{"formula": "orthorhombic antipolar ZrO2 (space group No. 61, Pbca) containing germanium on 3.12% of its cation sites", "case": "stress-free, one quasi-random Zr31GeO64 cell", "xc": "r2SCAN+rVV10", "V/N_cation [Å^3]": 33.46}
{"formula": "wurtzite Al0.75Sc0.25N carrying Hf on the cation sublattice at 8.33% site occupancy and C on the anion sublattice at 8.33% site occupancy", "case": "stress-free, one quasi-random Al32Sc12Hf4C4N44 cell, uniform polarization reversal through the layered hexagonal structure", "xc": "r2SCAN+rVV10", "V/N_cation at the transition state [Å^3]": 22.21, "c/a ratio at the transition state": 1.263, "theoretical energy band gap (at the transition state) [eV]": 1.52}
{"formula": "polar orthorhombic (Pca21) Hf0.5Zr0.5O2 with Si on 6.25% of the cation sites", "case": "(001) film at -3% biaxial strain, one quasi-random Hf15Zr15Si2O64 cell, lowest unconstrained path found for polarization reversal in 32 formula units", "xc": "r2SCAN+rVV10", "V/N_cation at the transition state [Å^3]": 32.18, "theoretical energy band gap (at the transition state) [eV]": 4.30}
{"formula": "rock salt-type AlN:B (20.8% of cations)", "case": "stress-free, one quasi-random Al38B10N48 cell", "xc": "r2SCAN+rVV10", "V/N_cation [Å^3]": 16.62}
{"formula": "polar orthorhombic (Pca21) HfO2 with Ba on 3.12% of the cation sites and compensating vacancies on 1.56% of the O sites", "case": "(001) film at 0% biaxial strain, one quasi-random Hf31BaO63 cell", "xc": "r2SCAN+rVV10", "V/N_cation [Å^3]": 33.42, "average polar anion displacement relative to the fluorite structure [Å]": 0.289, "σin-plane, mean (+ tensile, − compressive) [GPa]": 0.0}
{"formula": "rock salt-type Ga0.75Sc0.25N:Al (16.7% of cations)", "case": "stress-free, one quasi-random Ga28Sc12Al8N48 cell", "xc": "r2SCAN+rVV10", "V/N_cation [Å^3]": 19.38}
{"formula": "polar o-ZrO2 co-doped with cation-site Ta (12.5%) and anion-site N (6.25%)", "case": "stress-free, one quasi-random Zr28Ta4O60N4 cell, uniform polarization reversal through the tetragonal structure", "xc": "r2SCAN+rVV10", "V/N_cation at the transition state [Å^3]": 33.75, "theoretical energy band gap (at the transition state) [eV]": 3.78}
{"formula": "polar o-ZrO2 with 6.25% of the cations replaced by Ti", "case": "(001) film at +2% biaxial strain, one quasi-random Zr30Ti2O64 cell", "xc": "r2SCAN+rVV10", "V/N_cation [Å^3]": 34.64, "average polar anion displacement relative to the fluorite structure [Å]": 0.237, "σin-plane, mean (+ tensile, − compressive) [GPa]": 6.9}
{"formula": "polar o-HfO2 with 6.25% of the cations replaced by Ti", "case": "(111) film at +1% biaxial strain, one quasi-random Hf30Ti2O64 cell", "xc": "r2SCAN+rVV10", "V/N_cation [Å^3]": 33.21, "average polar anion displacement relative to the fluorite structure [Å]": 0.269, "σin-plane, mean (+ tensile, − compressive) [GPa]": 3.2}
{"formula": "t-ZrO2 (space group P42/nmc) with 6.25% Sc on cation sites, 1.56% compensating V_O and 1.56% uncompensated V_O, each per O site", "case": "stress-free, one quasi-random Zr30Sc2O62 cell", "xc": "r2SCAN+rVV10", "V/N_cation [Å^3]": 33.33}
{"formula": "polar o-ZrO2 with 6.25% of the cations replaced by Co and 3.12% of the O sites left vacant as compensation", "case": "stress-free, one quasi-random Zr30Co2O62 cell, uniform polarization reversal with the polar and spacer layers swapping roles", "xc": "r2SCAN+rVV10", "V/N_cation at the transition state [Å^3]": 33.88, "theoretical energy band gap (at the transition state) [eV]": 2.05}
{"formula": "polar orthorhombic (Pca21) Hf0.5Zr0.5O2 with Sn on 12.5% of the cation sites", "case": "stress-free, one quasi-random Hf14Zr14Sn4O64 cell, uniform polarization reversal with the polar and spacer layers swapping roles", "xc": "r2SCAN+rVV10", "V/N_cation at the transition state [Å^3]": 35.51, "theoretical energy band gap (at the transition state) [eV]": 4.72}
{"formula": "wurtzite AlN with B on 8.33% of the cation sites", "case": "(0001) film at -2% biaxial strain, one quasi-random Al44B4N48 cell, uniform polarization reversal through the layered hexagonal structure", "xc": "r2SCAN+rVV10", "V/N_cation at the transition state [Å^3]": 18.63, "c/a ratio at the transition state": 1.594, "theoretical energy band gap (at the transition state) [eV]": 4.46}
{"formula": "orthorhombic ZrO2 (Pca21, No. 29) with 6.25% of its cations replaced by La, one (001) cation plane being filled before the adjacent one is started, and 1.56% of its O sites left vacant to balance the charge", "case": "stress-free, Zr30La2O63 cell", "xc": "r2SCAN+rVV10", "V/N_cation [Å^3]": 34.53, "average polar anion displacement relative to the fluorite structure [Å]": 0.306}
{"formula": "non-polar orthorhombic (Pbcn) HfO2 with uncompensated vacancies on 3.12% of the O sites", "case": "clamped to the polar phase's (001) plane at 0% biaxial strain, in its own lowest orientation, Hf32O62 cell", "xc": "r2SCAN+rVV10", "V/N_cation [Å^3]": 36.62, "σin-plane, mean (+ tensile, − compressive) [GPa]": 5.0}
{"formula": "antipolar orthorhombic (Pbca) HfO2 with Zr on 75% of the cation sites, with the dopants filling adjacent cation planes in turn, normal to the polar phase's c axis", "case": "stress-free, Zr24Hf8O64 cell", "xc": "r2SCAN+rVV10", "V/N_cation [Å^3]": 33.45}
{"formula": "wurtzite AlN carrying Zn on the cation sublattice at 2.08% site occupancy and O on the anion sublattice at 2.08% site occupancy", "case": "stress-free, one quasi-random Al47ZnN47O cell, uniform polarization reversal through the layered hexagonal structure", "xc": "r2SCAN+rVV10", "V/N_cation at the transition state [Å^3]": 19.64, "c/a ratio at the transition state": 1.302, "theoretical energy band gap (at the transition state) [eV]": 3.82}
{"formula": "wurtzite AlN alloyed with Sc at 16.7% of the cation sites", "case": "(0001) film at +3% biaxial strain, one quasi-random Al40Sc8N48 cell, lowest unconstrained path found for polarization reversal in 48 formula units", "xc": "r2SCAN+rVV10", "V/N_cation at the transition state [Å^3]": 22.51, "c/a ratio at the transition state": 1.480, "theoretical energy band gap (at the transition state) [eV]": 3.26}
{"formula": "wurtzite AlN with 16.7% Zn and 8.33% Ta on the cation sublattice", "case": "stress-free, one quasi-random Al36Zn8Ta4N48 cell", "xc": "r2SCAN+rVV10", "V/N_cation [Å^3]": 21.80, "c/a axial ratio": 1.595, "mean wurtzite internal parameter u": 0.3816}
{"formula": "h-BN-like GaN with 41.7% Sc substitution on the cation sublattice, layers constrained to be planar", "case": "clamped to the wurtzite phase's (0001) plane at +1% biaxial strain, one quasi-random Ga28Sc20N48 cell", "xc": "r2SCAN+rVV10", "V/N_cation [Å^3]": 23.11, "c/a axial ratio": 1.399, "σin-plane, mean (+ tensile, − compressive) [GPa]": -15.0}
{"formula": "polar o-Hf0.5Zr0.5O2 with 6.25% of the cations replaced by Sc and 1.56% of the O sites left vacant as compensation", "case": "clamped to the polar phase's (111) plane at +1% biaxial strain, in its own lowest orientation, one quasi-random Hf15Zr15Sc2O63 cell", "xc": "r2SCAN+rVV10", "V/N_cation [Å^3]": 33.89, "σin-plane, mean (+ tensile, − compressive) [GPa]": 3.5}
{"formula": "wurtzite AlN with Mg on 16.7% of the cation sites and Si on 16.7% of the cation sites", "case": "(0001) film at 0% biaxial strain, one quasi-random Al32Mg8Si8N48 cell", "xc": "r2SCAN+rVV10", "V/N_cation [Å^3]": 20.95, "c/a axial ratio": 1.599, "mean wurtzite internal parameter u": 0.3819, "σin-plane, mean (+ tensile, − compressive) [GPa]": 0.0}
{"formula": "t-phase ZrO2 (space group P42/nmc) with 6.25 cation% Si", "case": "clamped to the polar phase's (001) plane at -1% biaxial strain, in its own lowest orientation, one quasi-random Zr30Si2O64 cell", "xc": "r2SCAN+rVV10", "remark": "the tetragonal cell is distorted, and is tetragonal only on average", "V/N_cation [Å^3]": 33.33, "σin-plane, mean (+ tensile, − compressive) [GPa]": -2.6}
{"formula": "rock salt-type AlN:Sc (27.1% of cations)", "case": "stress-free, one quasi-random Al35Sc13N48 cell", "xc": "r2SCAN+rVV10", "V/N_cation [Å^3]": 18.26}